Relaxed structures from a DFT study of Be on C's site next to Be on C's site in C (Fd-3m)

They can include metastable forms, forms that only their symmetry keeps from distorting, and reference structures, such as a clean host or a free molecule. Many lattices were held, and may come from another functional. Learned potentials proposed many of the starting structures, and made any amorphous part.

A supercell with the defect (2 Be and 214 C atoms, charge -2), relaxed in r2SCAN:
216
Lattice="0 0 10.6793 0 -10.6793 0 10.6793 0 0" pbc="T T T"
C 0.447 -10.23 0.446
C 4.007 -10.234 0.444
C 7.572 -10.238 0.444
C 5.805 -8.473 0.448
C 9.349 -8.453 0.446
C 4.107 -6.723 0.396
C 7.568 -6.675 0.444
C 5.805 -4.883 0.414
C 9.346 -4.893 0.444
C 2.179 -4.791 0.397
C 0.426 -3.094 0.448
C 4.016 -3.094 0.414
C 7.569 -3.113 0.437
C 2.225 -1.332 0.444
C 5.787 -1.33 0.437
C 9.341 -1.328 0.444
C 2.234 -8.447 0.453
C 0.453 -6.666 0.454
Be 2.985 -5.915 1.205
C 4.941 -3.957 1.231
C 6.688 -9.357 1.332
C 3.118 -9.342 1.338
C 10.231 -9.348 1.339
C 4.924 -7.585 1.323
C 8.459 -7.566 1.336
C 6.674 -5.786 1.333
C 10.237 -5.781 1.338
C 1.315 -3.975 1.323
C 8.453 -4.004 1.333
C 3.113 -2.225 1.333
C 6.684 -2.216 1.331
C 10.222 -2.212 1.332
C 1.333 -0.441 1.336
C 4.895 -0.446 1.333
C 8.456 -0.443 1.333
C 1.333 -7.567 1.362
C 2.225 -10.234 2.226
C 5.787 -10.239 2.223
C 9.343 -10.236 2.226
C 0.436 -8.464 2.228
C 4.007 -8.455 2.226
C 7.577 -8.468 2.227
C 5.805 -6.705 2.236
C 9.346 -6.675 2.226
C 0.446 -4.893 2.226
C 7.562 -4.899 2.221
C 2.195 -3.094 2.236
C 5.787 -3.112 2.196
C 9.34 -3.113 2.223
C 0.432 -1.322 2.227
C 4.001 -1.338 2.221
C 7.568 -1.332 2.22
C 2.179 -6.722 2.328
Be 4.137 -4.762 2.357
C 8.458 -9.351 3.115
C 1.333 -9.349 3.122
C 4.895 -9.348 3.115
C 3.103 -7.585 3.145
C 6.693 -7.585 3.111
C 10.23 -7.566 3.122
C 1.315 -5.796 3.145
C 8.453 -5.787 3.115
C 6.666 -4.014 3.105
C 10.231 -4.005 3.115
C 1.314 -2.206 3.111
C 4.885 -2.233 3.106
C 8.45 -2.227 3.113
C 3.113 -0.446 3.115
C 6.673 -0.45 3.113
C 10.227 -0.441 3.115
C 4.941 -5.888 3.162
C 3.013 -3.956 3.163
C 0.442 -10.236 4.008
C 4.004 -10.239 4.006
C 7.564 -10.24 4.004
C 2.228 -8.474 4.025
C 5.788 -8.464 4.007
C 9.344 -8.458 4.008
C 0.426 -6.671 4.025
C 4.016 -6.706 4.025
C 7.569 -6.682 4.006
C 2.195 -4.883 4.025
C 5.787 -4.923 4.007
C 9.34 -4.896 4.006
C 0.436 -3.112 4.007
C 3.976 -3.112 4.008
C 7.557 -3.121 3.998
C 2.218 -1.33 4.006
C 5.779 -1.343 3.998
C 9.339 -1.336 4.004
C 3.112 -9.357 4.908
C 6.675 -9.351 4.895
C 10.234 -9.345 4.898
C 1.332 -7.568 4.904
C 4.891 -7.586 4.914
C 8.456 -7.568 4.898
C 3.113 -5.787 4.894
C 6.684 -5.789 4.904
C 10.222 -5.787 4.908
C 1.314 -4.008 4.913
C 4.886 -4.013 4.886
C 8.45 -4.007 4.893
C 3.111 -2.215 4.904
C 6.669 -2.231 4.888
C 10.228 -2.224 4.895
C 1.331 -0.444 4.898
C 4.893 -0.45 4.893
C 8.452 -0.448 4.894
C 2.224 -10.238 5.791
C 5.785 -10.24 5.783
C 9.344 -10.236 5.785
C 0.445 -8.455 5.79
C 4.007 -8.468 5.797
C 7.565 -8.458 5.785
C 2.225 -6.675 5.788
C 5.787 -6.682 5.789
C 9.341 -6.676 5.791
C 0.432 -4.892 5.797
C 4.001 -4.899 5.782
C 7.568 -4.899 5.787
C 2.218 -3.113 5.789
C 5.779 -3.121 5.776
C 9.34 -3.115 5.783
C 0.442 -1.335 5.784
C 4 -1.332 5.788
C 7.561 -1.339 5.781
C 4.896 -9.352 6.678
C 1.335 -9.343 6.679
C 8.455 -9.345 6.675
C 3.116 -7.566 6.679
C 6.678 -7.568 6.675
C 10.235 -7.564 6.679
C 1.333 -5.784 6.679
C 4.895 -5.787 6.673
C 8.456 -5.786 6.676
C 3.113 -4.004 6.673
C 6.673 -4.007 6.67
C 10.227 -4.004 6.678
C 1.331 -2.221 6.675
C 4.893 -2.226 6.67
C 8.452 -2.225 6.671
C 3.114 -0.443 6.676
C 6.674 -0.448 6.671
C 10.233 -0.444 6.675
C 0.446 -10.232 7.567
C 4.006 -10.236 7.562
C 7.566 -10.236 7.563
C 2.227 -8.453 7.569
C 5.788 -8.458 7.563
C 9.347 -8.454 7.567
C 0.447 -6.673 7.569
C 4.007 -6.675 7.565
C 7.572 -6.676 7.56
C 2.225 -4.893 7.565
C 5.787 -4.896 7.56
C 9.343 -4.894 7.562
C 0.442 -3.112 7.563
C 4.004 -3.113 7.56
C 7.564 -3.115 7.559
C 2.224 -1.328 7.56
C 5.785 -1.336 7.559
C 9.344 -1.334 7.563
C 4.902 -7.566 8.449
C 6.688 -5.787 8.442
C 1.333 -3.997 8.449
C 8.458 -4.004 8.447
C 3.112 -2.211 8.441
C 6.675 -2.224 8.448
C 4.896 -0.441 8.447
C 3.119 -9.348 8.451
C 6.678 -9.345 8.454
C 10.238 -9.341 8.458
C 1.341 -7.559 8.462
C 8.459 -7.564 8.455
C 3.118 -5.781 8.457
C 10.231 -5.78 8.451
C 4.895 -4.004 8.451
C 10.234 -2.222 8.454
C 1.335 -0.44 8.455
C 8.455 -0.444 8.453
C 2.227 -10.23 9.345
C 5.788 -10.236 9.34
C 9.347 -10.232 9.344
C 4.009 -8.464 9.334
C 7.571 -8.455 9.344
C 0.451 -8.449 9.35
C 5.805 -6.671 9.325
C 9.349 -6.673 9.346
C 0.436 -4.891 9.335
C 4.007 -4.893 9.344
C 7.577 -4.892 9.331
C 2.228 -3.094 9.325
C 5.788 -3.112 9.334
C 9.343 -3.112 9.34
C 0.445 -1.329 9.343
C 4.007 -1.322 9.33
C 7.565 -1.335 9.341
C 2.234 -6.666 9.352
C 1.341 -9.337 10.24
C 4.902 -9.349 10.232
C 8.459 -9.343 10.234
C 3.143 -7.568 10.231
C 6.684 -7.567 10.231
C 10.242 -7.559 10.24
C 1.333 -5.757 10.231
C 4.924 -5.796 10.214
C 8.459 -5.784 10.232
C 3.103 -3.974 10.213
C 6.693 -4.008 10.213
C 10.23 -3.997 10.232
C 1.332 -2.215 10.231
C 4.891 -2.205 10.213
C 8.456 -2.221 10.231
C 3.116 -0.44 10.232
C 6.678 -0.444 10.231
C 10.235 -0.44 10.234
